Calculated properties

At the RPBE level, interstitial S in Co [P63/mmc] (ferromagnetic, most stable site, S next to 7 Co) shows a shortest S-Co distance of 2.00 Å and a distance of S from the nearest ideal Co site of 1.50 Å.
According to HSE06 on r2SCAN geometries, an O atom (bonded to 4 In at 2.10 to 2.37 Å) in amorphous In2O3 (a-In2O3) (non-defective cell, melt-quench realization 5) (remark: such values missed their lab check; a learned potential made the glass) has a quadrupole coupling C_Q of ¹⁷O of 2.03 MHz.
According to r2SCAN+rVV10, the band of the bend of CH bonded to two C and two Mo (mixed with the C-C stretch of CH bonded to two C and two Mo; the 6th highest in wavenumber of 7 such; 4 modes per cell) at the reacting site before the step C5H5* + H* → CpH (earlier: CpH dissociates at a bond to H) on pristine Mo(110) (A_cell = 1.1 nm²) (remark: such values missed their lab check in r2SCAN+rVV10) has a harmonic wavenumber (intensity-weighted mean) of 899 cm-1.
According to r2SCAN meta-GGA, an ordered alloy with Be substituting for 1 of 8 In atoms in indium monophosphide (InP) [F-43m] (In7BeP8 (F-43m), uncharged cell, stretched in the [111] direction with all other strains free to relax) has a strain energy (at 12.5% tensile strain) of 98.2 meV/atom, a strain energy (at 15% tensile strain) of 132.7 meV/atom, a strain energy (at 17.5% tensile strain) of 170.6 meV/atom, a strain energy (at 18.9% tensile strain) of 192.7 meV/atom, a strain energy (at 19.5% tensile strain) of 202.5 meV/atom and a strain energy (at 20% tensile strain) of 210.1 meV/atom.
At the r2SCAN meta-GGA level, an unsaturated bond on a Si atom bonded to three other Si atoms, close to the interface of Al2O3 on Si(001) (0.5 Å into the Si from interface 2, the lower (001) face of Si against Al2O3, total charge 0, reaction: among the atoms of Si-Cl + H2O, a step that breaks Si-Cl, Al-O and O-H and forms Si-O, Al-Cl and O-H) (remark: one path at one site in one model; not checked against measurements) shows an energy of the initial state relative to the neutral passivated site alone and H2O in the gas of 0.14 eV.
At the r2SCAN+rVV10 level, the reaction N-H* + SnMe4 → N-SnMe3* + CH4 (first ligand exchange) on β-Si3N4(0001) surface with 6.0 NH2/nm² and 6.0 NH/nm² (lateral cell size 1.50 nm²) shows a highest occupied level of the slab (after the step, with any gaseous product gone, relative to vacuum) of -4.28 eV, a lowest unoccupied level of the slab (after the step, with any gaseous product gone, relative to vacuum) of -0.69 eV and a change in the cell's outward dipole (after the step, with any gaseous product gone, from the surface before the step) of -0.03 e Å.
At the r2SCAN+rVV10//rev-vdW-DF2 level, dissociation of adsorbed cyclo[CCHCH2CHCHCHCHCH] into cyclo[CCCH2CHCHCHCHCH]* and H* on Rh(100) (remark: not checked against measurements) shows a reaction energy (each species adsorbed separately) of -0.19 eV.
At the r2SCAN meta-GGA level, a Ga atom (bonded to 4 O at 1.82 to 1.93 Å) in amorphous multicomponent oxide with In, Ga and Zn cations in a mole ratio of 2:3:1 (non-defective cell, melt-quench realization 3) (remark: such values missed their lab check; a learned potential made the glass) shows a quadrupole coupling C_Q of ⁷¹Ga of 20.4 MHz and a field-gradient asymmetry η of 0.32.